r²SCAN run on Y12MnCo4Pb [Immm, No. 71] finished: ΔEf = -0.2 eV atom⁻¹
r²SCAN run on CoRu3 [P-3m1, No. 164] (remark: the magnetic order is undecided) finished: total magnetic moment per atom = 0.5 μB per atom
r²SCAN+D4 run on HgSb2 [I4122] finished: density ρ = 7.72 g/cc, decomposition energy (negative if stable) = 67 meV per atom, electronic DOS g(EF) = 0.19 per eV per atom
r²SCAN run on FeIr2B [P63/mmc, No. 194] finished: bulk modulus B0 = 273 GPa
r²SCAN run on Hf5Fe2Cu [R-3m, No. 166] finished: ΔEf = 0.5 eV atom⁻¹
r²SCAN run on LiNiB [P21/c, No. 14] finished: ΔEf = -0.4 eV atom⁻¹
r²SCAN+rVV10 run on Cu(SO2)4(AsF6)2 [P21/c] (remark: the magnetic order is undecided) finished: total magnetic moment per atom = 0.0 μB per atom
r²SCAN run on K2Ti5Se8 [P2/m, No. 10] finished: density ρ = 4.73 g/cc, decomposition energy (negative if stable) = 42 meV per atom, cohesive energy (E_coh) = 4.40 eV atom⁻¹, electronic DOS g(EF) = 0.27 per eV per atom
r²SCAN run on Fe4Ge3 [P-3m1, No. 164] finished: total magnetic moment per atom = 0.0 μB per atom
r²SCAN+rVV10 run on PdGa2Se4 [Pnnm, No. 58] finished: density ρ = 5.49 g/cc, decomposition energy (negative if stable) = -3 meV per atom, cohesive energy (E_coh) = 3.65 eV atom⁻¹
r²SCAN run on BaFe2S4 [P4/nbm, No. 125] finished: shear modulus = 18 GPa, elastic modulus (E) = 47 GPa
r²SCAN run on Mg2HfV [P4/m, No. 83] finished: total magnetic moment per atom = 0.0 μB per atom
r²SCAN+U+rVV10 run on Sn2VO5 [Cc, No. 9] finished: density ρ = 6.55 g/cc, decomposition energy (negative if stable) = 149 meV per atom, electronic DOS g(EF) = 0.32 per eV per atom
HSE06 run on Sr2Hf2S7 [C2/m, No. 12] finished: calculated electronic band gap = 0.7 eV
r²SCAN run on Li3FeN2 (lithium iron nitride) [Ia-3, No. 206] finished: density ρ = 3.23 g/cc, decomposition energy (negative if stable) = -82 meV per atom, cohesive energy (E_coh) = 3.73 eV atom⁻¹
r²SCAN+U+rVV10 run on Bi3CuO6 [P2/m], (10-1) surface finished: valence band maximum below the vacuum level = 5.4 eV